First-principles data

At the r²SCAN+rVV10 on rescaled rev-vdW-DF2 geometries level, Sb in place of one Si atom 1.6 Å below the Ni/Si-terminated NiSi(010) surface (axes b < a < c) (remark: the same calculation in rev-vdW-DF2 missed its lab check on pure metals; metastable, as a structure with a displaced host atom lies lower) shows a substitutional incorporation energy (Sb source: gaseous SbH3 minus 3/2 H2, Si sink: crystalline Si) of 0.15 eV and an impurity segregation energy, E(this site) − E(same site type 5.0 Å deep) of -0.10 eV.
At the one-shot HSE06 on r²SCAN+rVV10 orbitals and geometries level, an isolated slab with 8 metal-atom layers built from bulk ferroelectric Pca21 Hf0.5Zr0.5O2 in the (011) orientation (polar axis c, Hf and Zr in alternate planes, with 2 × (F⁻ added on the positive face and O replaced by F on the negative face) per 37 Å² cell) (remark: this method missed its lab check; it may have no barrier to the lower form; only metastable; the k-mesh can miss a band edge) shows a bulk-referenced IP on the positive side of the polarization of 6.95 eV and an ionisation energy from the bulk band edge (polarisation's negative face) of 6.72 eV.
At the HSE06 level, Ga on Al's site next to a vacancy of N in wurtzite AlN (space group P63mc) (charge -2, spin 1/2, about Cs symmetry, nucleus: Ga with 3 N at 2.03 to 2.06 Å, part of the defect, 2.75 Å from the atom with the most spin) shows a ⁶⁹Ga quadrupolar coupling constant CQ of -33.7 MHz, an EFG asymmetry parameter η of 0.02, an atomic spin population (Voronoi partitioning) of 0.053 electrons, an integrated s spin density inside the atomic PAW sphere of -0.003 electrons, an integrated p spin density inside the atomic PAW sphere of 0.008 electrons and a d contribution to the site's PAW-sphere spin magnetisation of 0.008 electrons.
According to DD-PBE0 on HSE06 geometries, Sn at the As position in gallium monoarsenide (charge 0, spin 1/2, about C1 symmetry, nucleus: As with 4 Ga at 2.45 to 2.47 Å, 3.99 Å from the atom with the most spin) (remark: probably depends on the cell's size; sensitive to the k-mesh; rough, as it's sensitive to the k-mesh) has a ⁷⁵As nuclear quadrupole coupling constant of -5.13 MHz.